DFT (PBE) gives AuClTe2 (Cmcm, orthorhombic) (at p = 1.5 GPa) a longest Te bond length in the first coordination shell of 2.806 Å and a dilatation ΔV/V of -4.693 %.
PBE+D3(BJ) gives GaIn3Se2Te2 (Cm, monoclinic) (ε_[100] = -1%, uniaxial) a longest Te bond length in the first coordination shell of 2.838 Å and a strain averaged over the two transverse directions of 0.187 %.